Pd13B2 [No. 2], (1-14) facet by r²SCAN → surface energy per unit area 1.64 J/m^2
B2 YRh, (111) facet by r²SCAN → surface energy per unit area 1.52 J/m^2
CrTiNbO6 [No. 102], (101) facet by r2SCAN+U+rVV10 → surface energy per unit area 1.75 J/m^2
SbSe2 [No. 12], (010) facet by r2SCAN+rVV10 → surface energy per unit area 0.35 J/m^2
MnNi2 [No. 123], (113) facet by r²SCAN → surface energy per unit area 2.17 J/m^2
Dy2Fe14Al3 [No. 166], (01-15) facet by r²SCAN → surface energy per unit area 1.99 J/m^2
Cs2V5O13 [No. 107], (001) facet by r2SCAN+U (remark: may be polar) → surface energy per unit area 0.36 J/m^2
Ta2WRu [No. 225], (331) facet by r²SCAN → surface energy per unit area 3.35 J/m^2
Ca7Cu16ZnS16 [No. 5], (201) facet by r²SCAN → surface energy per unit area 0.39 J/m^2
Cu3GaSe4 [No. 121], (111) facet by r²SCAN → surface energy per unit area 0.53 J/m^2
Dy2Ta3Ge4 [P21/c], (011) surface by r²SCAN → surface energy per unit area 1.85 J/m^2
ZnSnBi2 [No. 122], (213) facet by r2SCAN+rVV10 → surface energy per unit area 0.57 J/m^2
Ca6Al2O [C2/m], (111) surface by r²SCAN (remark: perhaps lowered by a distortion) → surface energy per unit area 0.60 J/m^2
Ta3W2 [No. 139], (103) facet by GGA-PBEsol → surface energy per unit area 3.28 J/m^2
Ca2Au2Bi [No. 127], (210) facet by r2SCAN+rVV10 → surface energy per unit area 0.91 J/m^2
YSc3O6 [No. 11], (10-1) facet by r2SCAN+rVV10 → surface energy per unit area 1.73 J/m^2
monoclinic ZnMoO4, (111) facet by r²SCAN → surface energy per unit area 0.59 J/m^2
Cu16Zn7BeGe8S32 [No. 111], (101) facet by r²SCAN → surface energy per unit area 0.57 J/m^2
CoNi7Si8 [No. 2], (010) facet, no spin by r²SCAN → surface energy per unit area 2.01 J/m^2
CeMnSi [No. 129], (001) facet by r²SCAN → surface energy per unit area 0.81 J/m^2
Sc2CoIr5B2 [No. 127], (210) facet, no spin by r²SCAN → surface energy per unit area 2.53 J/m^2
C4H4N2S2 [No. 14], (120) facet by r2SCAN+rVV10 → surface energy per unit area 0.21 J/m^2
Pt5AgSi [No. 123], (113) facet by r²SCAN → surface energy per unit area 1.63 J/m^2
BiPtSe [No. 198], (100) facet by RPBE → surface energy per unit area 0.26 J/m^2